{"compound": "Janus SnSSe", "space_group": "#156", "method": "PBE+D3(BJ)", "shear modulus (Hill average) [GPa]": 21.34, "Young's modulus (Hill average) [GPa]": 53.24, "elastic constant C11 [GPa]": 113.5, "elastic constant C12 [GPa]": 30.86, "elastic constant C13 [GPa]": 15.50}
{"compound": "pyrite-type zinc disulfide", "method": "DFT (PBEsol)", "shear modulus (Hill average) [GPa]": 44.04, "Young's modulus (Hill average) [GPa]": 113.2, "elastic constant C11 [GPa]": 133.9, "elastic constant C12 [GPa]": 64.44, "elastic constant C44 [GPa]": 51.60}
{"compound": "fcc lanthanum metal", "method": "MACE-MPA-0 (machine-learned potential)", "shear modulus (Hill average) [GPa]": 16.61, "Young's modulus (Hill average) [GPa]": 40.20, "elastic constant C11 [GPa]": 36.64, "elastic constant C12 [GPa]": 16.38, "elastic constant C44 [GPa]": 23.14, "Poisson's ratio (Hill average)": 0.210, "experiment": "C11 34.5 GPa (fcc, single crystal, 298 K, metastable fcc phase), C12 20.4 GPa (fcc, single crystal, 298 K, metastable fcc phase), C44 18 GPa (fcc), Poisson's ratio 0.28 (fcc, polycrystal, derived from measured elastic moduli); La (P63/mmc): shear modulus 15 GPa (298 K); La (α, hexagonal, P63/mmc): Young's modulus 38.5 GPa"}
{"compound": "BaGaGeH", "space_group": "P3m1", "system": "on the lattice of SrGaGeH", "method": "MACE-MPA-0 (machine-learned potential)", "shear modulus (Hill average) [GPa]": 39.89, "Young's modulus (Hill average) [GPa]": 102.1, "elastic constant C11 [GPa]": 148.1, "elastic constant C12 [GPa]": 57.32, "elastic constant C13 [GPa]": 53.90, "elastic constant C33 [GPa]": 91.74}
{"compound": "HfSiC2", "space_group": "Cm", "method": "PET-OMAD-S (machine-learned potential)", "shear modulus (Hill average) [GPa]": 37.15, "Young's modulus (Hill average) [GPa]": 103.5, "Poisson's ratio (Hill average)": 0.394, "longitudinal speed of sound in a polycrystal [km/s]": 5.299, "transverse speed of sound in a polycrystal [km/s]": 2.221, "elastic Debye temperature [K]": 320.4}
{"compound": "orthorhombic La3TiAl2O9", "space_group": "#65", "method": "SevenNet-0 (machine-learned potential)", "shear modulus (Hill average) [GPa]": 75.30, "Young's modulus (Hill average) [GPa]": 197.6, "Poisson's ratio (Hill average)": 0.312, "longitudinal speed of sound in a polycrystal [km/s]": 6.591, "transverse speed of sound in a polycrystal [km/s]": 3.443, "elastic Debye temperature [K]": 507.4}
{"compound": "Cu2CdSnO4", "space_group": "P-3m1", "method": "MACE-MPA-0 (machine-learned potential)", "shear modulus (Hill average) [GPa]": 25.07, "Young's modulus (Hill average) [GPa]": 69.36, "elastic constant C11 [GPa]": 130.3, "elastic constant C12 [GPa]": 58.37, "elastic constant C13 [GPa]": 83.04, "elastic constant C33 [GPa]": 235.2}
{"compound": "tetragonal TlInBi2", "space_group": "#123", "method": "PET-OMAD-S (machine-learned potential)", "shear modulus (Hill average) [GPa]": 10.18, "Young's modulus (Hill average) [GPa]": 28.37, "elastic constant C11 [GPa]": 55.94, "elastic constant C12 [GPa]": 44.52, "elastic constant C13 [GPa]": 38.61, "elastic constant C33 [GPa]": 47.18}
{"compound": "Ti2HfCN2", "space_group": "P3m1", "method": "PET-OMAD-S (machine-learned potential)", "shear modulus (Hill average) [GPa]": 166.8, "Young's modulus (Hill average) [GPa]": 409.2, "elastic constant C11 [GPa]": 461.2, "elastic constant C12 [GPa]": 131.8, "elastic constant C13 [GPa]": 156.6, "elastic constant C33 [GPa]": 433.4}
{"compound": "zinc-blende ZnS", "space_group": "F-43m", "method": "revPBE", "shear modulus (Hill average) [GPa]": 32.29, "Young's modulus (Hill average) [GPa]": 83.01, "elastic constant C11 [GPa]": 91.04, "elastic constant C12 [GPa]": 51.17, "elastic constant C44 [GPa]": 44.61, "experiment": "shear modulus 33 GPa (cubic, polycrystal, 293 K, isotropic average from single-crystal data), Young's modulus 74.5 GPa (zinc blende), C11 107.9 GPa (cubic, single crystal, 298 K), C12 65.34 GPa (cubic, single crystal, 298 K), C44 46.13 GPa (sphalerite, 298 K)"}
{"compound": "hexagonal MoSSe", "space_group": "#186", "method": "GFN1-xTB (tight binding)", "remark": "doubtful: it relaxed to a cell whose proportions differ from the given one's by over 8%", "shear modulus (Hill average) [GPa]": 22.58, "Young's modulus (Hill average) [GPa]": 58.78, "elastic constant C11 [GPa]": 137.3, "elastic constant C12 [GPa]": 34.77, "elastic constant C13 [GPa]": 10.26}
{"compound": "monoclinic YInGaAs3", "space_group": "#12", "method": "PET-OMat-S (machine-learned potential)", "shear modulus (Hill average) [GPa]": 20.96, "Young's modulus (Hill average) [GPa]": 56.29, "Poisson's ratio (Hill average)": 0.343, "longitudinal speed of sound in a polycrystal [km/s]": 3.833, "transverse speed of sound in a polycrystal [km/s]": 1.876, "elastic Debye temperature [K]": 220.1}
{"compound": "orthorhombic B3P2N", "space_group": "#36", "method": "SevenNet-l3i5 (machine-learned potential)", "remark": "doubtful: it relaxed to a cell whose proportions differ from the given one's by over 8%", "shear modulus (Hill average) [GPa]": 106.0, "Young's modulus (Hill average) [GPa]": 265.1, "Poisson's ratio (Hill average)": 0.251, "Vickers hardness (empirical estimate) [GPa]": 16.00, "longitudinal speed of sound in a polycrystal [km/s]": 10.09, "transverse speed of sound in a polycrystal [km/s]": 5.822}
{"compound": "Cu12Sn3Sb", "space_group": "Pmm2", "method": "MACE-MPA-0 (machine-learned potential)", "shear modulus (Hill average) [GPa]": 30.78, "Young's modulus (Hill average) [GPa]": 84.03, "Poisson's ratio (Hill average)": 0.365, "longitudinal speed of sound in a polycrystal [km/s]": 4.045, "transverse speed of sound in a polycrystal [km/s]": 1.864, "elastic Debye temperature [K]": 256.2}
{"compound": "B1 aluminium nitride", "method": "MEAM (force field)", "shear modulus (Hill average) [GPa]": 214.8, "Young's modulus (Hill average) [GPa]": 511.8, "elastic constant C11 [GPa]": 479.0, "elastic constant C12 [GPa]": 175.2, "elastic constant C44 [GPa]": 270.9, "experiment": "AlN (P63mc): shear modulus 127 GPa (typical polycrystalline ceramic, density 3.23 g/cm3); AlN (hexagonal, P63mc): Young's modulus 308 GPa (ceramic)"}
{"compound": "orthorhombic WTiV2O8", "space_group": "#65", "method": "PET-OMat-S (machine-learned potential)", "shear modulus (Hill average) [GPa]": 68.71, "Young's modulus (Hill average) [GPa]": 184.6}
{"compound": "MgZnGeO4", "space_group": "Imma", "method": "MACE-MPA-0 (machine-learned potential)", "shear modulus (Hill average) [GPa]": 63.53, "Young's modulus (Hill average) [GPa]": 166.2}
{"compound": "monoclinic CoCu2Ni", "space_group": "#8", "method": "SevenNet-l3i5 (machine-learned potential)", "shear modulus (Hill average) [GPa]": 69.31, "Young's modulus (Hill average) [GPa]": 186.3, "Poisson's ratio (Hill average)": 0.344, "longitudinal speed of sound in a polycrystal [km/s]": 5.686, "transverse speed of sound in a polycrystal [km/s]": 2.771, "elastic Debye temperature [K]": 413.6}
{"compound": "orthorhombic Al3BSb2As2", "space_group": "#25", "method": "MACE-MPA-0 (machine-learned potential)", "shear modulus (Hill average) [GPa]": 26.40, "Young's modulus (Hill average) [GPa]": 70.12, "Poisson's ratio (Hill average)": 0.328, "Vickers hardness (empirical estimate) [GPa]": 3.987, "longitudinal speed of sound in a polycrystal [km/s]": 4.923, "transverse speed of sound in a polycrystal [km/s]": 2.492}
{"compound": "trigonal Ga6SbAs5", "space_group": "#156", "method": "MACE-MPA-0+D3(BJ) (machine-learned potential)", "shear modulus (Hill average) [GPa]": 32.14, "Young's modulus (Hill average) [GPa]": 83.61, "elastic constant C11 [GPa]": 111.1, "elastic constant C12 [GPa]": 51.32, "elastic constant C13 [GPa]": 38.98, "elastic constant C33 [GPa]": 150.7}
{"compound": "trigonal NbWAl2N4", "space_group": "#156", "method": "PET-MAD-S 1.6 (machine-learned potential)", "shear modulus (Hill average) [GPa]": 116.8, "Young's modulus (Hill average) [GPa]": 300.3, "elastic constant C11 [GPa]": 387.4, "elastic constant C12 [GPa]": 149.1, "elastic constant C13 [GPa]": 126.5, "elastic constant C33 [GPa]": 545.2}
{"compound": "CaSnHf2O6", "space_group": "Amm2", "method": "SevenNet-l3i5 (machine-learned potential)", "shear modulus (Hill average) [GPa]": 51.54, "Young's modulus (Hill average) [GPa]": 133.8, "Poisson's ratio (Hill average)": 0.298, "longitudinal speed of sound in a polycrystal [km/s]": 4.966, "transverse speed of sound in a polycrystal [km/s]": 2.662, "elastic Debye temperature [K]": 367.5}
{"compound": "orthorhombic TlInPAs", "space_group": "#25", "method": "PET-OMat-S (machine-learned potential)", "shear modulus (Hill average) [GPa]": 24.04, "Young's modulus (Hill average) [GPa]": 61.45, "Poisson's ratio (Hill average)": 0.278, "longitudinal speed of sound in a polycrystal [km/s]": 3.595, "transverse speed of sound in a polycrystal [km/s]": 1.994, "elastic Debye temperature [K]": 214.8}
{"compound": "tetragonal MgZnO2", "space_group": "#122", "method": "DFT (PBE)", "shear modulus (Hill average) [GPa]": 43.37, "Young's modulus (Hill average) [GPa]": 116.3, "elastic constant C11 [GPa]": 147.2, "elastic constant C12 [GPa]": 108.3, "elastic constant C13 [GPa]": 108.5}